Calculated properties

NbOI$_2$-type monolayer NbOClBr oriented with Cl above and Br below, concerted switching of the whole cell at fixed lattice vectors, s the path length through all atomic coordinates by r2SCAN+rVV10 (remark: not checked against measurements) => metal polar displacement along the M–O chain axis at s = 0.04 Å 0.11 Å, metal polar displacement along the M–O chain axis at s = 0.09 Å 0.08 Å, metal polar displacement along the M–O chain axis at s = 0.14 Å 0.05 Å, metal polar displacement along the M–O chain axis at s = 0.19 Å 0.02 Å, metal polar displacement along the M–O chain axis at s = 0.25 Å 0.00 Å